{"compound": "NiAs-type barium oxide", "system": "vacancy on the O sublattice", "method": "DD-RSH-CAM", "remark": "further charges may be stable", "ε(+2/+1) − Ev [eV]": 2.89, "Ec − ε(+2/+1) [eV]": 2.05, "ε(+1/0) − Ev [eV]": 4.13, "Ec − ε(+1/0) [eV]": 0.81}
{"compound": "YAB (YAl3(BO3)4)", "space_group": "R32", "system": "N on O's site, site 9e at 0.41 0 0.5", "method": "r2SCAN with HSE06 band edges", "remark": "further charges may be stable", "ε(0/-1) − Ev [eV]": 2.86, "Ec − ε(0/-1) [eV]": 4.51}